Simulation summary

| crystal | space group | system | method | remark | result |
|---|---|---|---|---|---|
| SnSSe | P6_3mc | sheet, 3L | PBEsol+D3(BJ) | doubtful | E_vac − E_CBM 5.93 eV |
| ordered Al0.4In0.4Ga0.2P | Pm | neutral Al-on-P antisite (site 6 of 10), supercell size: 40 atoms | DFT-r2SCAN | doubtful: the moment doesn't fit the electron count, so bands are partly filled on this k-mesh | net spin magnetic moment per cell 0.532 Bohr magnetons; largest atomic spin magnetic moment 0.058 Bohr magnetons |
| RuFe2Ni | P4/mmm | - | DFT-r2SCAN | - | net spin moment 1.88 μB per atom |
| titanium monocarbide | - | (001) film, film thickness ~9 Å | PW91 | - | electron work function 4.48 eV |
| ordered Ge0.25Si0.75O2 | Cmmm | neutral vacant O site (site 3 of 3), supercell size: 24 atoms, reference: pure elements | MACE-MPA-0 (machine-learned potential) | - | energy of formation 5.15 eV |
| WMo2C3 | P-6m2 | Nb substituting for Mo, 25% Nb | rSCAN | - | mean density of states in a window of roughly ±0.4 eV centred on E_F 0.283 states/eV per atom |
| AlAsN2O | Cc | - | HSE06@PBE | - | theoretical VBM–CBM gap 4.81 eV |
| NbPS | Immm | neutral vacant Nb site, supercell size: 30 atoms | DFT-PBEsol | - | mean density of states in a window of roughly ±0.4 eV centred on E_F 0.305 states/eV per atom |
| (110) NiCu2Al surface | F-43m | 8.1-Å-thick slab | DFT-PBE | - | electron work function 4.75 eV |
| MnCo2ZnF8 | Pm | - | DFT-PBE | - | atomic volume 12.5 Å^3/atom |
| rhodium metal | - | (11-20) film, thickness ~8 Å, Co replacing the outermost Rh atoms | DFT-PBE | - | net spin moment 1.14 μB per atom |
| Ta2C | - | (10-10) film, about 8 Å thick, with Ti for the outermost Ta | DFT-PBEsol | - | mean nearest-neighbour distance 2.117 Å; distance between the outermost atomic planes 6.639 Å; substituent–host NN distance in the slab 2.051 Å |